Simulation summary

r²SCAN+rVV10 gives the reaction OH* + MeSO3H → O3SMe* + H2O (MeSO3H = methanesulfonic acid) on OH-terminated amorphous HfO2 (6.7 OH nm⁻²) (1.19 nm² surface unit cell) (remark: one patch of a glass that a learned potential made; other bonds change too) a d(Hf–O) of the new bond in the product of 2.28 Å.

r²SCAN+rVV10 gives the reaction Hf-O-H* + Hf(NMe2)4 → Hf-O-Hf(NMe2)3* + HNMe2 (next cycle's ligand exchange; following O-H* + HfCl4 → O-HfCl3* + HCl and then O-HfCl3* + H2O → O-HfCl2(OH)* + HCl and then O-HfCl2(OH)* + H2O → O-HfCl(OH)2* + HCl and then O-HfCl(OH)2* + H2O → O-Hf(OH)3* + HCl; the grafted Hf is bonded to one O and one OH of the surface) on α-cristobalite SiO2(101) with 4.9 Q3 silanols (single Si-OH) per nm² (surface cell area 1.63 nm²) (remark: other bonds change too) a d(Hf-O) of the new bond, product of 1.96 Å.

r²SCAN+rVV10 predicts that the reaction O-HfCl3* + H2O → O-HfCl2(OH)* + HCl (co-reactant's ligand exchange; following O-H* + HfCl4 → O-HfCl3* + HCl; the grafted Hf is bonded to two O and one OH of the surface) on m-ZrO2(001) surface hydroxylated with 7.5 bridge-bonded OH per nm² (surface cell area 1.07 nm²) (remark: other bonds change too) has a d(Hf-O) of the new bond, product of 2.03 Å and a d(H-O) of the new bond, product of 0.97 Å.

r²SCAN+rVV10 predicts that the reaction O-H* + HfCl4 → O-HfCl3* + HCl (first ligand exchange) on hydroxylated (001) surface of anatase TiO2, bearing 4.7 terminal OH groups per square nanometre (surface cell area 1.28 nm²) has a d(Hf-O) of the new bond, product of 1.95 Å.

r²SCAN+rVV10 predicts that the reaction HfCp(OMe)3 → Hf(C5H5)(OMe)2* + OMe* (with one of the surface's OH pulled off it and onto the Hf, so that the unit has no bond to the surface; HfCp(OMe)3 = (cyclopentadienyl)trimethoxohafnium) on model native oxide of Cu: Cu2O(100), bridging OH coverage 5.6 per nm² (1.43 nm² surface unit cell) (remark: a product has no bond to the surface, and might desorb) has a d(Hf–O) of the new bond in the product of 1.95 Å and a d(O–Cu) of the new bond in the product of 1.86 Å.

r²SCAN+rVV10 predicts that the reaction O-H* + HfCl4 → O-HfCl3* + HCl on OH-terminated amorphous InGaZnO4 (6.9 OH nm⁻²) (1.16 nm² surface unit cell) (remark: one patch of a glass that a learned potential made; the slab has a lower form) has a d(Hf–O) of the new bond in the product of 1.86 Å.

r²SCAN+rVV10 predicts that the reaction O-H* + Hf(NO3)4 → O-Hf(NO3)3* + HNO3 on amorphous WO3 with 4.1 OH/nm² (model of the native oxide on W) (1.46 nm² surface unit cell) (remark: one patch of a glass that a learned potential made; the path is probably at a poor site) has a d(Hf–O) of the new bond in the product of 2.03 Å.

r²SCAN+rVV10 predicts that the reaction O-H* + HfI4 → O-HfI3* + HI on amorphous MoO3 with 4.1 OH/nm² (model of the native oxide on Mo) (1.46 nm² surface unit cell) (remark: a structure isn't fully relaxed; one patch of a glass that a learned potential made) has a d(Hf–O) of the new bond in the product of 1.99 Å.

r²SCAN+rVV10 predicts that the reaction O-H* + Hf(NO3)4 → O-Hf(NO3)3* + HNO3 on OH-terminated amorphous Al2O3 (7.2 OH nm⁻²) (1.11 nm² surface unit cell) (remark: one patch of a glass that a learned potential made; other bonds change too; the slab has a lower form) has a d(Hf–O) of the new bond in the product of 1.85 Å.

r²SCAN+rVV10 gives the reaction HfCp2Me2 → Hf(C5H5)2Me* + Me* (HfCp2Me2 = bis(cyclopentadienyl)dimethylhafnium) on OH-terminated amorphous Ta2O5 (4.7 OH nm⁻²) (1.27 nm² surface unit cell) (remark: one patch of a glass that a learned potential made; the slab has a lower form) a d(Hf–O) of the new bond in the product of 2.08 Å and a d(C–Ta) of the new bond in the product of 2.18 Å.

r²SCAN+rVV10 predicts that the reaction O-H* + HfCl4 → O-HfCl3* + HCl on hydroxylated hexagonal La2O3(0001), with 10.0 OH per nm² (1.20 nm² cell) (remark: other bonds change too; the slab has a lower form; the surface has many forms, and lower ones may exist) has a d(Hf–O) of the new bond in the product of 1.99 Å.

r²SCAN+rVV10 predicts that the reaction O-H* + HfCp2Cl2 → O-Hf(C5H5)Cl2* + CpH (HfCp2Cl2 = dichlorobis(cyclopentadienyl)hafnium) on TiN(111), with a full layer of O in the places of the next N, and H on one O in three (0.93 nm² cell) has a d(Hf–O) of the new bond in the product of 2.37 Å.